Calculated properties

* Zr2NiPt (space group Pmc21): MACE-MPA-0 (machine-learned potential) cell volume per atom 18 Å3/atom
* RbCuTe3 (space group C2/c), Zn substituting for Cu, 1 in 6: rev-vdW-DF2 (remark: doubtful: it includes the strain energy of another functional's geometry) energy of substitution -0.4 eV
* LaYSc2O6 (space group Pmn21), neutral vacancy on the O sublattice (site 4 of 4), 40-atom supercell, elemental reference states: PBEsol defect formation energy 6.6 eV
* (100)-oriented ZrTiSi4 surface (space group Pmma), 5.4 Å thick layer: PET-OMat-S (machine-learned potential) surface energy 1.6 J/m²